Simulation summary

| crystal | symmetry | theory | result |
|---|---|---|---|
| Mg2Mn2Ta2O9 | P-3c1 | r2SCAN+U | ω_max 800 1/cm; mean phonon frequency 360 1/cm; equivalent Debye temperature for the first phonon frequency moment 690 K; widest gap in the phonon density of states 0 1/cm; vibrational zero-point energy 66.9 meV atom⁻¹; specific heat capacity at constant volume c_V (T = 298 K) 0.431 J/g·K |
| CuWO3F2 | P21/m | r2SCAN meta-GGA | ω_max 1054 1/cm; frequency of the uppermost LO branch as q → 0 1054 1/cm; mean phonon frequency 354 1/cm; equivalent Debye temperature for the first phonon frequency moment 679 K; widest gap in the phonon density of states 101 1/cm; vibrational zero-point energy 65.8 meV atom⁻¹ |
| CoTa2F12 | P-1 | r2SCAN+U+rVV10 | ω_max 741 1/cm; frequency of the uppermost LO branch as q → 0 739 1/cm; mean phonon frequency 298 1/cm; equivalent Debye temperature for the first phonon frequency moment 572 K; widest gap in the phonon density of states 111 1/cm; vibrational zero-point energy 55.4 meV atom⁻¹ |
| LiMnAs | P4/nmm | r2SCAN meta-GGA | ω_max 403 1/cm; frequency of the uppermost LO branch as q → 0 397 1/cm; mean phonon frequency 208 1/cm; equivalent Debye temperature for the first phonon frequency moment 399 K; widest gap in the phonon density of states 0 1/cm; vibrational zero-point energy 38.7 meV atom⁻¹ |